Simulation summary

PET-OMat-S+D3(BJ) (machine-learned potential) run on HfPtSi in Pnma (remark: without LO-TO splitting) finished: ω_max(Γ) = 401 1/cm